Calculated properties

Formula; Space group; Case; Functional; Remark; Isotropic HFCC of ²⁹Si [MHz]; Anisotropic ²⁹Si hyperfine constant b (A∥ = a + 2b) [MHz]
4H-SiC; P63mc; C on Si's site next to vanadium (V, which isn't a vacancy) on Si's site, 4H polytype, charge -1, spin 1, on the quasi-cubic site of Si and the quasi-cubic site of Si, about C1 symmetry, nucleus: Si with 4 C at 1.85 to 1.91 Å, 3.17 Å from the atom with the most spin; DD-PBE0 on HSE06 geometries; the isotropic part lacks core polarization; -15.7; -0.80
Si; -; Re_i defect, charge 0, spin 1/2, about D2 symmetry, nucleus: Si with 4 Si at 2.35 to 2.36 Å, 4.5 Å from the atom with the most spin, mean of 4 alike, the higher in axial coupling's size of 2 such; r2SCAN on HSE06 geometries; the isotropic part lacks core polarization; -24.7; -0.71
alpha-quartz SiO2; -; Hg_Si defect, charge +1, spin 3/2, about C1 symmetry, nucleus: Si with 4 O at 1.60 to 1.67 Å, 1.67 Å from the atom with the most spin; r2SCAN on HSE06 geometries; "a lower, rearranged state exists; the ground state is unsure; the isotropic part lacks core polarization"; 11.3; -0.30
zinc-blende SiGe; -; (F_i–O_i) defect complex, an ordered alloy, charge 0, spin 1/2, about Cs symmetry, nucleus: Si with 1 O at 1.62 Å, 1 F at 1.69 Å and 2 Ge at 2.37 Å, 2.85 Å from the atom with the most spin; PBEsol on HSE06 geometries; "this charge is never the stable one; sensitive to the k-mesh; the isotropic part lacks core polarization"; -8.02; -3.37